{"formula": "InCu4Sc", "sg": "F-43m", "xc": "DFT-r2SCAN", "remark": "doubtful", "electronic DOS in a window of about ±0.4 eV centered on the Fermi energy [states/eV per atom]": 0.200}